Simulation summary

formula  space group  method  remark  net magnetic moment μ [μ_B/atom]
Sc3In3(NO3)2F16  P-1  r2SCAN  -  0.00
Mn2NiCu2Al  C2/m  r2SCAN  -  0.00
V4LaBaAs4  P4/mmm, tetragonal  r2SCAN  -  0.00
GaZnPO  P2, monoclinic  r²SCAN+rVV10  -  0.00
Cr3AlFe5Ni3O15N  Cm, monoclinic  r2SCAN  -  0.00
Cu2SrBaS3  P21, monoclinic  r2SCAN  -  0.00
Bi3CrAs  P3, trigonal  r²SCAN+rVV10  the magnetic order is undecided  0.09
Ca2Y2O5  P-3  r2SCAN  -  0.00
Y8Ti5Tc3O28  R-3m  r²SCAN+U  -  0.00
Co2SrGeO6  Cmcm, orthorhombic  r²SCAN+U  -  0.00
Sr3TaO5  Cm  r2SCAN  the magnetic order is undecided  0.11
Mo6NiS8  P-1, triclinic  r2SCAN  -  0.00